## cyclo[CH(SiCl₂)CHCHCHCH]/C54-TiSi₂(111), Si-terminated
r²SCAN+rVV10//rev-vdW-DF2 results
remark: the same calculation in rev-vdW-DF2 missed its lab check
formation energy referenced to gas-phase HCl, SiH₄, CH₄ and H₂: 4.01 eV

## F interstitial in amorphous In-Ga-Zn-O (In:Ga:Zn = 2:2:1), fluoride site at q = -1, bond lengths F–In 2.18 and 2.46 Å, F–Ga 2.22 Å, E_F at the CBM, referenced to ½F₂
DFT-HSE06 results
remark: a learned potential made the glass; not checked against measurements; one site in one model
defect formation energy E^f[X^q] for q = -1: -3.22 eV